Crystal & System & Method & Remark & Result \\
\hline
a 4-layer stack of WS2 in AbA BcB CbC BaB stacking & sites lettered from the bottom, anions in capitals & LDA & not checked against measurements & lattice constant a (taken from the isolated layer and kept fixed) 3.131 Å; electrostatic potential jump from the vacuum below to the vacuum above -159.3 mV; perpendicular 2D polarization P_⊥ (positive from bottom to top) -1.410 pC/m \\
5-layer MoS2 with AbA BcB AbA CaC AbA stacking & site order: bottom to top, uppercase = anion & LDA & not checked against measurements & lattice constant a (taken from the isolated layer and kept fixed) 3.120 Å; electrostatic potential jump from the vacuum below to the vacuum above -3.2 mV; perpendicular 2D polarization P_⊥ (positive from bottom to top) -0.028 pC/m \\
5-layer stack of WSe2 in AbA BcB CbC BcB AbA stacking & site order: bottom to top, uppercase = anion & LDA & not checked against measurements & lattice constant a (taken from the isolated layer and kept fixed) 3.252 Å; electrostatic potential jump from the vacuum below to the vacuum above 0.0 mV; perpendicular 2D polarization P_⊥ (positive from bottom to top) 0.000 pC/m \\
5-layer stack of BN in Ab Bc Ab Bc Ab stacking & site order: bottom to top, uppercase = anion & rev-vdW-DF2 & not checked against measurements & lattice constant a (taken from the isolated layer and kept fixed) 2.509 Å; E_b per interface 21.32 meV/Å²; electrostatic potential jump from the vacuum below to the vacuum above 0.0 mV; perpendicular 2D polarization P_⊥ (positive from bottom to top) 0.000 pC/m \\